Computed values

| compound | case | theory | remark | ¹⁷O quadrupole coupling C_Q (eQV_zz/h) [MHz] | quadrupolar asymmetry |
|---|---|---|---|---|---|
| amorphous InGaZnO4 (a-InGaZnO4) | O atom (bonded to 1 In, 2 Ga and 1 Zn; 3.15 Å from the defect) at an O vacancy holding one H (charge +1; as H on metal; the missing O was bonded to 2 In and 1 Ga; nearest metals Ga at 1.9 Å, In at 2.1 Å, In at 2.7 Å, In at 3.5 Å and In at 3.6 Å) | r²SCAN | such values missed their lab check; a learned potential made the glass | 4.12 | 0.86 |